First-principles data

Within DFT-r2SCAN, Ba$_8$Ag$_2$Al (Cm, #8) is found to have a ΔE$_f$ of -0.06 eV/atom.
Within DFT-r2SCAN, PuSn$_3$ (Pm$\bar{3}$m, #221) is found to have a free-carrier plasma energy without interband screening of 3.79 eV, a lowest plasmon energy ħω_pl of 14.01 eV, a localised surface plasmon Q factor (−ε$_1$/ε$_2$) for 633 nm light of 0.52, a fraction of incident sunlight absorbed by an opaque specimen of 30 %, a light transmittance τ$_v$ of a 10 nm layer of 15 % and an average imaginary part of the interband relative permittivity (800–2500 nm) of 68.
gamma-eucryptite (LiAlSiO$_4$) was studied in r2SCAN shifted to the HSE06 gap, where its photon energy at which the direct absorption coefficient reaches 1 μm⁻¹ equals 7.99 eV, its calculated absorption edge offset above E$_g$ equals 0.95 eV, its photon energy at which the direct absorption coefficient reaches 10 μm⁻¹ equals 8.44 eV, its α$_{direct}$ at λ = 589 nm equals 0.00 per μm and its ideal solar cell efficiency η (thickness L = 0.5 μm, direct absorption) equals 0.0 %.
Sr$_2$Pt$_2$ZnAl (Ibam, #72) was studied in DFT-r2SCAN, where its density of states at the Fermi energy equals 0.44 per eV per atom.
Within r2SCAN+rVV10, arsenous iodide (R$\bar{3}$, #148) is found to have a V$_{zz}$ at the As nucleus of -2.84 ×10²¹ V/m², an EFG asymmetry (As) of 0.00, a modulus of the arsenic nuclear quadrupole coupling e²Qq/h of 21.3 MHz, a frequency of the uppermost As NQR line of 10.7 MHz, a V$_{zz}$ at the I nucleus of 61.1 ×10²¹ V/m² and an EFG asymmetry (I) of 0.61.
Y$_2$NiPdGa$_4$ (Amm2, #38) was studied in DFT-r2SCAN, where its Ga–Ga nearest-neighbor distance equals 2.50 Å, its minimum nickel–gallium bond distance d$_{min}$ equals 2.52 Å, its minimum palladium–gallium bond distance d$_{min}$ equals 2.61 Å, its minimum yttrium–nickel bond distance d$_{min}$ equals 2.87 Å and its minimum yttrium–palladium bond distance d$_{min}$ equals 2.89 Å.
Tl$_2$BiNpO$_8$ (Cmmm, #65) was studied in DFT-r2SCAN, where its magnetic moment per atom equals 0.00 Bohr magnetons per atom.
Ba$_2$MgAg$_3$ (Fmmm, #69) was studied in DFT-r2SCAN, where its average Bader volume per Ba atom equals 30.9 Å^3, its average Bader volume per Mg atom equals 17.4 Å^3 and its average Bader volume per Ag atom equals 36.3 Å^3.
Within r2SCAN+rVV10, PtTe (R$\bar{3}$m, #166) is found to have a free-carrier plasma energy without interband screening of 4.73 eV, a smallest principal Drude plasma energy ħω_p of 3.03 eV, a lowest plasmon energy ħω_pl of 16.63 eV, a fraction of incident sunlight absorbed by an opaque specimen of 44 %, a light transmittance τ$_v$ of a 10 nm layer of 21 % and a hyperbolic bandwidth of 0.00 eV.
Within DFT-r2SCAN, Ru$_2$PdAl$_3$ (Cmmm, #65) is found to have an absorption cross section per particle volume (C$_{abs}$/V) for a small sphere immersed in water, 400 to 700 nm of 16 μm²/μm³ and an absorption cross section per particle volume (C$_{abs}$/V) for a small sphere immersed in water, 700 to 1350 nm of 7.7 μm²/μm³.
Within DFT-r2SCAN, La$_3$Mg$_2$Ni$_4$ (C2/m, #12) is found to have an absorption cross section per particle volume (C$_{abs}$/V) for a small sphere immersed in water, 400 to 700 nm of 16 μm²/μm³ and an absorption cross section per particle volume (C$_{abs}$/V) for a small sphere immersed in water, 700 to 1350 nm of 4.7 μm²/μm³.
Within DFT-r2SCAN, Ca$_3$Pt$_7$Zn$_2$ (R$\bar{3}$m, #166) is found to have an imaginary part of the dielectric constant due to interband transitions at 3 eV of 11 and an imaginary part of the dielectric constant due to interband transitions at 5 eV of 4.9.
Heusler ScPd$_2$Pb was studied in DFT-r2SCAN, where its absorption cross section per particle volume (C$_{abs}$/V) for a small sphere immersed in water, 400 to 700 nm equals 18 μm²/μm³ and its absorption cross section per particle volume (C$_{abs}$/V) for a small sphere immersed in water, 700 to 1350 nm equals 6.2 μm²/μm³.
Within r2SCAN+U, Mn$_3$AsO$_8$ (P6$_3$mc, #186) is found to have a cell volume per atom of 10.3 Å³ per atom.
Within DFT-r2SCAN, Sr$_3$Ca$_4$ (Immm, #71) is found to have an average Bader volume per Sr atom of 35.4 Å^3 and an average Bader volume per Ca atom of 58.6 Å^3.
CH2HgN5 (P21/c) was studied in DFT-HSE06, where its calculated band gap E$_g$ equals 4.46 eV.
Y$_4$PdGe$_3$ (Pmm2, #25) was studied in DFT-r2SCAN, where its free-carrier plasma energy without interband screening equals 2.75 eV, its smallest principal Drude plasma energy ħω_p equals 1.62 eV, its lowest plasmon energy ħω_pl equals 14.33 eV, its fraction of incident sunlight absorbed by an opaque specimen equals 49 %, its light transmittance τ$_v$ of a 10 nm layer equals 34 % and its hyperbolic bandwidth equals 0.00 eV.
La$_4$MgZn$_2$Al (R$\bar{3}$m, #166) was studied in DFT-r2SCAN, where its La 5d PDOS per atom integrated over occupied states equals 2.6, its E$_F$-referenced center of mass of the occupied La 5d partial DOS equals -1.41 eV, its La 4f PDOS per atom integrated over occupied states equals 0.1, its E$_F$-referenced center of mass of the occupied La 4f partial DOS equals -0.81 eV, its Zn 3d PDOS per atom integrated over occupied states equals 10 and its E$_F$-referenced center of mass of the occupied Zn 3d partial DOS equals -7.06 eV.
Within DFT-r2SCAN, CeOs4Sb12 (Im-3) is found to have a Ce 5d PDOS per atom integrated over occupied states of 2.0, an E$_F$-referenced center of mass of the occupied Ce 5d partial DOS of -2.92 eV, a Ce 4f PDOS per atom integrated over occupied states of 1.3, an E$_F$-referenced center of mass of the occupied Ce 4f partial DOS of -0.43 eV, an Os 5d PDOS per atom integrated over occupied states of 7.3 and an E$_F$-referenced center of mass of the occupied Os 5d partial DOS of -2.13 eV.
Pd$_3$Cu$_{12}$Au (P4/mmm, #123) was studied in DFT-r2SCAN, where its average net Bader charge per Pd atom equals -0.40 e, its average net Bader charge per Cu atom equals 0.15 e and its average net Bader charge per Au atom equals -0.57 e.
Tl3AuO6 (P-1) was studied in DFT-r2SCAN, where its O 2p PDOS per atom integrated over occupied states equals 4.9 and its E$_F$-referenced center of mass of the occupied O 2p partial DOS equals -2.60 eV.
Within DFT-r2SCAN, BaCa$_3$Ir (P6$_3$/mmc, #194) is found to have a plasma energy of 2.27 eV, a r.m.s. Fermi speed of 3.74 ×10⁵ m/s, a ρ$_{0λ}$ product of 39.6 ×10⁻¹⁶ Ω m², a minimum plasma frequency of 1.83 eV, a largest principal plasma frequency of 2.95 eV and a resistivity–mean free path product along the best axis of 24.1 ×10⁻¹⁶ Ω m².
Ga$_4$Cr$_2$O$_9$ (P$\bar{3}$c1, #165) was studied in r2SCAN+U, where its in-plane (ab) electron effective mass equals 6.2 m_0 and its electron effective mass along [001] equals 6.7 m_0.
HfTaMn$_2$Ir$_2$Al$_2$ (P$\bar{4}$m2, #115) was studied in DFT-r2SCAN, where its ΔE$_f$ equals -0.62 eV/atom.
Within DFT-r2SCAN, Hf$_3$TiO$_8$ (P$\bar{1}$, #2) is found to have a m$_e$* at 30° from the ab-plane normal of 7.0 m_0, an electron effective mass at 37° from the normal to the bc plane of 30 m_0 and an electron effective mass m$_e$* (44° off the b-axis) of 36 m_0.
Ag$_8$Te$_3$Se (P1, #1) was studied in DFT-HSE06, where its calculated band gap E$_g$ equals 0.60 eV.
Within DFT-r2SCAN, La$_6$RhPd$_3$ (P2$_1$/c, #14) is found to have an average net Bader charge per La atom of 1.20 e, an average net Bader charge per Rh atom of -1.85 e and an average net Bader charge per Pd atom of -1.77 e.
Cs$_3$NaPb$_4$ (Cmcm, #63) was studied in DFT-r2SCAN, where its bulk modulus K equals 12 GPa.
Within DFT-r2SCAN, CaLaIr4Ga4 (P4/mmm) is found to have a bulk modulus K of 123 GPa.
Within DFT-r2SCAN, La$_2$CoB$_{10}$ (Pbam, #55) is found to have an orbital-resolved DOS at E$_F$ for La 5d (eV⁻¹ per La atom) of 0.38, an orbital-resolved DOS at E$_F$ for La 4f (eV⁻¹ per La atom) of 0.084, an orbital-resolved DOS at E$_F$ for Co 3d (eV⁻¹ per Co atom) of 0.70 and an orbital-resolved DOS at E$_F$ for B 2p (eV⁻¹ per B atom) of 0.097.
SrAuAl$_3$ (I4mm, #107) was studied in DFT-r2SCAN, where its free-carrier plasma energy without interband screening equals 5.46 eV, its smallest principal Drude plasma energy ħω_p equals 5.34 eV, its lowest plasmon energy ħω_pl equals 12.64 eV, its localised surface plasmon Q factor (−ε$_1$/ε$_2$) for 633 nm light equals 0.29, its fraction of incident sunlight absorbed by an opaque specimen equals 38 % and its light transmittance τ$_v$ of a 10 nm layer equals 26 %.
YbNp(PO$_4$)$_2$ (C2, #5) was studied in DFT-r2SCAN, where its ΔE$_f$ equals -3.08 eV/atom.